Simulation summary

r2SCAN gives CuGaSnSe4 (space group I-4, tetragonal) (under biaxial strain of -2% in the (001) plane) a volume of 24.6 Å³/atom.

MACE-MPA-0 (machine-learned potential) gives WNi3 (space group P21/m, monoclinic) a volume of 12.0 Å³/atom.

SevenNet-l3i5 (machine-learned potential) gives InSbTe4 (space group P-1, triclinic) a volume of 32.5 Å³/atom.

PBEsol gives V3SnC (space group Cmcm, orthorhombic) a volume of 13.3 Å³/atom.